First-principles data

harmonic transition-state theory on r2SCAN+rVV10//rev-vdW-DF2 run on the reaction RhCl(CO)2* → RhCl(CO)* + CO* on Rh(211) precovered with 11.2 H per nm², 1.07 nm² cell (remark: the same calculation in rev-vdW-DF2 missed its lab check on clean surfaces' barriers; the barrier may be too high, as the path starts above the reactants' lowest state; the slab's lower magnetic state isn't used; may be too fast, as any rise to the separated fragments isn't counted) finished: log₁₀ of the forward rate constant k_f (s⁻¹) at 200 °C = 10.2, log₁₀ of the forward rate constant k_f (s⁻¹) at 300 °C = 10.7, log₁₀ of the forward rate constant k_f (s⁻¹) at 400 °C = 11.0